First-principles data

Crystal  Symmetry  Method  Remark  Highest-frequency Γ mode without LO–TO splitting [1/cm]
B2 AlRu  Pm-3m  LDA  without LO-TO splitting  321